r²SCAN gives V3W5Cu2 (P4/nmm) (remark: the magnetic order is undecided) a largest atomic moment of 0.95 μB, a magnetisation of 0.00 T, a size of the spin polarisation at Fermi level of 0.00 % and a lead of parallel spins over the best other order of -2 meV per magnetic atom.
r²SCAN predicts that monoclinic CrAu₇Bi (Cm) has a largest atomic moment of 3.77 μB, a magnetisation of 0.00 T, a size of the spin polarisation at Fermi level of 0.00 % and a lead of parallel spins over the best other order of -54 meV per magnetic atom.
r²SCAN gives rhombohedral MgFeCo₂ (R3̄m) a largest atomic moment of 2.89 μB, a magnetisation of 1.30 T, a size of the spin polarisation at Fermi level of 63 % and a lead of parallel spins over the best other order of 118 meV per magnetic atom.
r²SCAN gives Mn3Al (I4/mmm) a largest atomic moment of 3.61 μB, a magnetisation of 0.44 T and a size of the spin polarisation at Fermi level of 79 %.
r²SCAN predicts that triclinic CuHf₂O₅ (P1) has a largest atomic moment of 0.58 μB, a magnetisation of 0.00 T and a lead of parallel spins over the best other order of -59 meV per magnetic atom.
r²SCAN gives rhombohedral Dy₂Mn₃Si (R3̄m) (remark: 4f moments left out) a largest atomic moment of 3.70 μB, a magnetisation of 0.00 T, a size of the spin polarisation at Fermi level of 0.00 % and a lead of parallel spins over the best other order of -109 meV per magnetic atom.
r²SCAN predicts that cubic TaMnCo₂ (Fm3̄m) has a largest atomic moment of 3.56 μB, a magnetisation of 1.33 T, a size of the spin polarisation at Fermi level of 81 % and a lead of parallel spins over the best other order of 115 meV per magnetic atom.
r²SCAN predicts that trigonal Mn₂TcO₆ (P3̄1m) has a largest atomic moment of 2.38 μB, a magnetisation of 0.00 T and a lead of parallel spins over the best other order of -88 meV per magnetic atom.